| Formula | Space group | Case | Theory | Remark | Result |
|---|---|---|---|---|---|
| monoclinic C16H24Cl4CuN2 | C2, no. 5 | - | PBEsol+DMFT | - | largest lasting moment of a d shell in the paramagnet 0.821 μB; largest instantaneous moment of a d shell 0.913 μB |
| cubic Ni3GaC | Pm-3m, no. 221 | - | MACE-MPA-0 (machine-learned potential) | - | formation energy -0.1 eV per atom |
| Ca2TeSe | P4/mmm | - | EV93 | - | calculated band gap 0.5 eV |
| trigonal CsScCdF6 | P312, no. 149 | - | LDA | - | volume 18 Å³ per atom |
| tetragonal CoNi2Ga | P4/mmm, no. 123 | -3% biaxial strain in the (001) plane | HSE06 | - | calculated band gap 0.0 eV |
| tetragonal Sr2Cu2MgO2Se2 | I4/mmm, no. 139 | at 4 GPa | HSE06 | - | mean electron effective mass 0.23 electron masses |
| tetragonal Mo2WGe2 | P4/mbm, no. 127 | on the lattice of Ti2WGe2 | PET-OMat-S (machine-learned potential) | - | shear modulus (Hill average) 47.68 GPa; Young's modulus (Hill average) 131.4 GPa; elastic constant C11 261.1 GPa; elastic constant C12 170.3 GPa; elastic constant C13 172.0 GPa; elastic constant C33 167.8 GPa |
| orthorhombic Sr4Hg3Ga | Pmm2, no. 25 | - | r2SCAN | - | density of states within about 0.2 eV of the Fermi level 0.858 states/eV per atom; shear modulus (Hill average) 9.20 GPa; Young's modulus (Hill average) 25.00 GPa; Poisson's ratio (Hill average) 0.358; longitudinal speed of sound in a polycrystal 2.535 km/s; transverse speed of sound in a polycrystal 1.192 km/s |
| C6H2Br4 | P21/c | - | PBEsol+D3(BJ) | doubtful: it includes the strain energy of another functional's geometry | formation energy 0.0 eV per atom |
| orthorhombic ScHfAu4Si2 | Amm2, no. 38 | -2.4% biaxial strain in the (001) plane | r2SCAN | - | lattice constant a 6.817 Å; lattice constant b 3.930 Å; lattice constant c 10.18 Å; density 13.00 g/cm³; mean distance to the nearest neighbour 2.605 Å; shortest distance from Si to its first shell of neighbours 2.511 Å |
| tetragonal ScPd5As | P4/mmm, no. 123 | - | LDA | - | volume 15 Å³ per atom |
| hexagonal CsY2TlTe4 | P-6m2, no. 187 | +2.4% biaxial strain in the (0001) plane, other dimensions held | r2SCAN | - | hole mass (harmonic mean over directions) 0.728 m_e; energy relative to the unstrained cell 8.981 meV/atom; mean in-plane stress, positive in tension 1.569 GPa |
| Ta4V6SnSi | P-3m1 | - | PET-OMat-S (machine-learned potential) | without LO-TO splitting | highest zone-center phonon frequency 407 cm⁻¹ |
| C14H24N2NiO15P4 | C2/c | - | N12-SX | - | calculated band gap 4.0 eV |
| tetragonal TaAu5 | P4/mmm, no. 123 | -0.75% uniaxial strain along [100] | PET-OMat-S (machine-learned potential) | - | energy relative to the unstrained cell 0.232 meV/atom; uniaxial stress, positive in tension -0.586 GPa |
| orthorhombic BaGd2NiO5 | Immm, no. 71 | - | PBEsol | - | density of states within about 0.2 eV of the Fermi level 0.293 states/eV per atom; spin polarisation near the Fermi level -62.76 %; largest spin moment on one atom 6.771 μB |
| orthorhombic PbSnSSe | Pmm2, no. 25 | - | LDA | - | calculated band gap 0.4 eV |
| Na4SO5 | I4 | - | mBJ | - | mean electron effective mass 0.94 electron masses |
| tetragonal CrPt | P4/mmm, no. 123 | -2% uniaxial strain along [001] | PBEsol | - | net magnetic moment 0.0 μB per atom |
| monoclinic ScTaCoSi2 | C2/m, no. 12 | - | AM05 | - | density of states within about 0.2 eV of the Fermi level 0.662 states/eV per atom |
| monoclinic PbSn4MgSe6 | P2/m, no. 10 | - | PET-OMat-S (machine-learned potential) | - | formation energy -0.6 eV per atom |
| trigonal MgLaNi2Sn2 | P-3m1, no. 164 | - | MACE-MPA-0 (machine-learned potential) | - | elastic constant C44 43.26 GPa; Poisson's ratio (Hill average) 0.278; longitudinal speed of sound in a polycrystal 4.286 km/s; transverse speed of sound in a polycrystal 2.376 km/s; elastic Debye temperature 286.3 K |
| rhombohedral VWTi2C4 | R-3m, no. 166 | - | SCAN | - | reflectance at 589 nm 43.52 %; refractive index at 589 nm 3.279; extinction coefficient at 589 nm 2.216; refractive index at 193 nm 2.057; extinction coefficient at 193 nm 2.412 |
| GaInPAs | Pmm2 | at 1 GPa | WC | - | calculated smallest direct gap 0.261 eV |